Computed values

Au<sub>3</sub>Sb<sub>4</sub>Sn<sub>2</sub> (P-3m1), Ga-on-Sb substitution (Ga<sub>Sb</sub>) (site 2 of 2), dopant: Ga, 6.25%; PBE+D3(BJ); N(E) within ~0.4 eV of E<sub>F</sub>: 0.366 states/eV per atom
NaBiSSe (Pmn2<sub>1</sub>); PBE0@PBE; theoretical minimum vertical band gap: 2.407 eV